First-principles data

compound; space group; theory; bulk modulus B0 [GPa]
tetragonal BaMgGaSn2; No. 119; r2SCAN meta-GGA; 41
orthorhombic C9H6O; No. 19; r2SCAN+rVV10; 13
tetragonal La8Mg; No. 139; r2SCAN meta-GGA; 25
tetragonal MgGaAlTe4; No. 82; r2SCAN+rVV10; 32
V5CrGe2; P-4m2; r2SCAN meta-GGA; 174
monoclinic Y2NiSn; No. 11; r2SCAN meta-GGA; 75
Pd2CuIn; I4/mmm; r2SCAN meta-GGA; 154
monoclinic Ba4Mo3O10; No. 12; r2SCAN+U; 146